Simulation summary

hybrid DFT (HSE06) gives quartz-type GeO₂ a calculated band gap E_g of 5.1 eV. As measured, it has a band gap of 6.6 eV (hexagonal, quartz type).

DFT (LDA) predicts that a sheet of InSbSe₃ [R3m] (2 monolayers) has a calculated band gap E_g of 0.4 eV. As measured, bulk InSbSe3 (α, orthorhombic) has a band gap of 1.1 eV.

PBE0@PBE gives ordered Mg₀.₅Zn₀.₅O [R-3m] a calculated band gap E_g of 5.2 eV. Experimentally, Mg0.5Zn0.5O (alloy) has a band gap of 4.5 eV (film, metastable solid solution).

DFT (r2SCAN) gives a (110) slab of chalcopyrite CuInSe₂ [I-42d] (6.1 Å thick film) a calculated band gap E_g of 1.0 eV. In the lab, bulk CuInSe2 (I-42d) shows a band gap of 1.04 eV (298 K).